DFT results

r2SCAN+rVV10 gives an NbOI2-type monolayer of TaOBrI (Br above, I below) (paraelectric reference structure, lattice constants of the ferroelectric phase) (remark: not checked against measurements; it has no polar well) an E_rel (reference: polar structure) of 0.0 meV per 8-atom cell.
r2SCAN+rVV10 gives monolayer NbOCl2 in the NbOI2 structure (strain: -2% biaxial, structure: nonpolar, lattice: as in the polar phase) (remark: not checked against measurements; it has no polar well) an E_rel (reference: polar structure) of 0.0 meV per 8-atom cell.